First-principles data

HSE06 on r2SCAN geometries run on low-density a-InGaZnO4 (ρ = 5.24 g/cm³), O atom (bonded to 2 In and 1 Ga; to 2 In, 1 Ga and 1 Zn without the defect; 3.08 Å from the defect) at interstitial H (charge +1; as a hydroxyl; nearest metals In at 2.4 Å, In at 2.6 Å, Ga at 2.9 Å, Ga at 3.0 Å and Zn at 3.2 Å) (remark: such values missed their lab check; a learned potential made the glass) finished: C_Q (e²qQ/h) of ¹⁷O = 2.76 MHz
RPBE on rescaled PBEsol geometries run on CoSi2, B step (close-packed, with a triangular microfacet) on the (111) surface, fluorite structure, unreconstructed, terrace ending in a whole Si-Co-Si layer, one layer high, from the vicinal (331) surface with terraces 7.6 Å wide, second lowest-energy edge termination in PBEsol at midway chemical potentials, whose least coordinated atom is Si with 4 neighbours, with 1 more Si atom per period than the crystal and its terraces would have (remark: the same calculation in r2SCAN+rVV10 missed its lab check) finished: step formation energy per period at chemical potentials midway between the elemental limits = 1140 meV, step line energy at the midpoint of the chemical potential range bounded by the pure elements = 299.4 meV/Å, cobalt-rich step-edge formation energy per repeat (μ_Co at its pure-element value) = 1458 meV, silicon-rich step-edge formation energy per repeat (μ_Si at its pure-element value) = 822 meV
transition-state theory on rev-vdW-DF2//r2SCAN+rVV10 run on amorphous Al2O3 with 7.2 OH per 100 Å² of surface, reaction O-H* + MoCl5 → O-MoCl4* + HCl at a full inhibitor layer of (dimethylamino)dimethyl(octyl)silane (bound by SiMe2(nOct)(NMe2) + H* → SiC10H23* + C2H7N; 2.7 per nm²), less one molecule per cell,, A = 1.11 nm², P = 10 Pa (remark: not checked against measurements; energies may be too low, as the slab itself rearranged; one patch of a glass that a learned potential made; the slab has a lower form; with estimated vibrations) finished: log10(r_net / s⁻¹) per site at 250 °C, competing reactions neglected = -3.1, log10(r_net / s⁻¹) per site at 400 °C, competing reactions neglected = -2.8, log10(r_net / s⁻¹) per site at 550 °C, competing reactions neglected = -2.6
B3LYP-D4/C-PCM with no outer waters run on [TiF6]³⁻ in aqueous solution, six-coordinate octahedral, total spin 1/2 finished: shortest bond distance d(Ti–F) = 1.950 Å, largest titanium–fluorine bond distance = 2.035 Å
PBEsol + non-self-consistent spin-orbit coupling on rescaled r2SCAN geometries run on WSi2 (No. 139), self-supporting film (orientation (110), thickness 1.82 nm), 8 atomic layers thick, [1-10] transport direction, T = 300 K (remark: not checked against measurements) finished: G_ball/W (ΔEF = -0.2 eV) = 8.37 G₀/nm, G_ball/W (ΔEF = -0.1 eV) = 7.98 G₀/nm, G_ball/W (ΔEF = +0.1 eV) = 8.56 G₀/nm, G_ball/W (ΔEF = +0.2 eV) = 8.29 G₀/nm
RPBE//rev-vdW-DF2 run on reaction Ru(chd)(CO)3* → Ru(chd)(CO)2* + CO* on Ru/Si-terminated CsCl-type RuSi(110) precovered with 12.9 Si per nm², 1.7 nm² cell, chd: 1,3-cyclohexadiene (remark: the reactant is unbound in this method, so this means little) finished: Ea from the adsorbed reactant = 1.55 eV
ωB97M-V//r2SCAN+rVV10 run on fluorinated (10-10) facet of wurtzite-phase ZnO carrying 11.9 F per square nanometre, ligand transfer F* + SiBr4 → Br* + SiFBr3, which hands Br to a top Zn atom (originally bonded to 4 F and 1 O), A = 1.34 nm² per surface cell (remark: not checked against measurements; the surface is metastable, as it has a lower form) finished: energy of adsorption before the reaction step (negative if bound) = -0.60 eV, energy of the separated products relative to the separated reactants = -1.24 eV, reaction energy with products still adsorbed, relative to the separated reactants = -1.79 eV, desorption energy (E_des) of the gas-phase product = 0.55 eV
r2SCAN+rVV10 run on polar orthorhombic (Pca21) HfO2 with Pb on 9.38% of the cation sites and compensating vacancies on 4.69% of the O sites, all stresses relaxed to zero, one SQS model Hf29Pb3O61, homogeneous (not domain-wall) switching with polar and spacer layers swapped (remark: not checked against measurements) finished: polarisation switching barrier = 68.5 meV per formula unit, relative energy of the reversed state (initial state = 0, dopants not redistributed) = 53.3 meV per formula unit, Ps = ΔP/2 along the c axis = 43.1 μC/cm²